DFT results

## reaction of liquid water with SiH(GeH₃)₂-H (a cluster model of SiGe) that breaks the Si-H bond, 3 further explicit waters, in pure water, direct path with no adduct
ωB97M-V/C-PCM//B3LYP-D4 results
remark: this method missed its lab check; the change with temperature is unreliable
per-bond log10 TST rate (rate in s⁻¹) in water alone at T = 80 °C: -9.0
per-bond log10 TST rate (rate in s⁻¹) in water alone at T = 160 °C: -6.6

## fluorinated bixbyite In₂O₃(111) with 3.4 F/nm², reaction In* + 3 F* + 2 HI(g) → In vacancy + InFI2(g) + 2 HF(g) at a top In atom (originally bonded to 3 O and 3 F), 1.78 nm² cell
rev-vdW-DF2//r2SCAN+rVV10 results
remark: r2SCAN+rVV10 missed its lab check on which materials etch
ΔE_rxn per atom removed (overall reaction): 3.61 eV

## gaseous WO(OH)2, name: dihydroxooxotungsten
ωB97X-D3(BJ) results
energy of zero-point vibrations: 0.792 eV
lowest harmonic frequency: 137 cm⁻¹
highest harmonic vibrational frequency: 3935 cm⁻¹

## amorphous In-Ga-Zn-O (In:Ga:Zn = 4:2:3), O atom (bonded to 3 In; 2.61 Å from the defect) at an O vacancy holding two H (charge +2; as one H on metal and a hydroxyl; the missing O was bonded to 2 In and 2 Ga; nearest metals Ga at 1.8 Å, Ga at 2.2 Å, In at 2.4 Å, In at 2.5 Å and Zn at 3.5 Å)
r2SCAN meta-GGA results
remark: not checked against measurements; a learned potential made the glass; without the cell's charged background, about 0.2 eV higher per unit of positive charge; with the core hole its sign may differ
initial-state O 1s core-level binding energy shift relative to the O average in the defect-free film: 0.00 eV
initial-state O 1s core-level shift (CLS) from the same atom's binding energy in the pristine structure: 0.08 eV

## MeOH adsorbed on amorphous SiO2 with 4.1 OH per nm², coverage 0.69 per nm², intact
CCSD(T)-corrected RPA+rSE//r2SCAN+rVV10 results
remark: this method missed its lab check; one small patch, and a learned potential made the glass; the surface is metastable, as it has a lower form
binding energy to the surface (negative if bound): -0.82 eV

## wz-AlN with a cation-site In concentration of 41.7%, stress-free, one quasi-random Al28In20N48 cell, lowest unconstrained path found for polarization reversal in 48 formula units
HSE06 on r2SCAN+rVV10 geometries results
calculated Eg (at the transition state): 2.48 eV

## O-site vacancy in amorphous quaternary In–Ga–Zn–O, In:Ga:Zn = 5:1:6, 162-atom sample no. 3, Fermi level at the conduction band minimum, against ½O2
HSE06 (relaxed in HSE06) results
remark: a learned potential made the glass; not checked against measurements; the highest saddle's energy is only estimated; corrected for the glass's own relaxation
formation plus migration energy for long-range diffusion, from the lowest-energy site, charge state +2: 2.92 eV

## gaseous chlorodimethylaluminium (AlMe2Cl), Al atom (bonded to 2 C and Cl), isolated molecule
r2SCAN on r2SCAN+rVV10 geometries results
atoms-in-molecules (AIM) charge on Al in the ground state: 2.26 e
Bader charge of Al with the core hole (hole charge included): 2.31 e

## dissociative attachment process e + IrCl(NH₂) → Cl + Ir(NH₂)⁻ in the gas phase
ωB97M-V//ωB97X-D3(BJ) results
remark: not checked against measurements; a ground state's spin is unsure
minimum energy thermochemically required for the reaction at 0 K: 2.98 eV

## amorphous In-Ga-Zn-O (In:Ga:Zn = 5:1:3), O atom (bonded to 2 In and 1 Zn; 3.18 Å from the defect) at interstitial H (charge -1; as a hydroxyl; nearest metals Zn at 2.6 Å, In at 2.8 Å, In at 2.9 Å, In at 3.1 Å and In at 3.1 Å)
LAK on r2SCAN geometries results
remark: such values missed their lab check; a learned potential made the glass; metals trap two of the electrons, and in HSE06 such forms are almost never as stable as charge +1; includes a lasting rearrangement of the glass
electric quadrupole coupling constant C_Q of the O-17 nucleus: 4.69 MHz

## wurtzite GaN(0001) film sandwiched between Hf-terminated HfN(111) electrodes under short-circuit conditions, 8 cation planes thick, rock-salt HfN strained to fit the film, single domain
r2SCAN+rVV10 results
remark: not checked against measurements; an interface reacted
strain normal to the interface at the film's mid-thickness, taking bulk with the same in-plane lattice as zero: -0.4 %

## a-Si₃N₄ with 4.3 NH₂/nm² and 4.3 NH/nm², surface N atom (bonded to 2 H and 2 Si; donating an H bond to Br; 1.0 Å below the adsorbate-free surface's top heavy atom) beside reacted HBr (split into Br (with no bond to the surface) and H (on N)), coverage 0.86 per nm²
r2SCAN on r2SCAN+rVV10 geometries results
remark: one small patch, and a learned potential made the glass; the surface is metastable, as it has a lower form; other products may be lower
atoms-in-molecules (AIM) charge on N in the ground state: -1.77 e
Bader charge of N with the core hole (hole charge included): -1.58 e